formula & symmetry & functional & remark & formation energy [eV/atom] \\
\hline
monoclinic ordered Hg0.25Zn0.75Te0.75S0.25 & Cm, monoclinic & WC & - & -0.32 \\
rhombohedral LiOsF6 & R-3, rhombohedral & HSE06 & - & -2.27 \\
tetragonal ordered Ba1.5Ca0.5Mg & P4/mmm, tetragonal & SCAN & doubtful: it includes the strain energy of another functional's geometry & -0.02 \\
monoclinic TiSnS3Se & Cm, monoclinic & HSE06 & doubtful: it includes the strain energy of another functional's geometry & -0.85 \\
monoclinic NbSnPt2Se8 & P2/m, monoclinic & HSE06 & doubtful: it includes the strain energy of another functional's geometry & -0.50 \\
tetragonal cadmium orthosilicate (Cd2SiO4) & I-42m, tetragonal & LDA & - & -2.02 \\
orthorhombic TiNb2C2 & Immm, orthorhombic & BEEF-vdW & - & -0.65 \\
rhombohedral Sr2PdZn & R3m, rhombohedral & PET-OMat-S (machine-learned potential) & - & -0.47 \\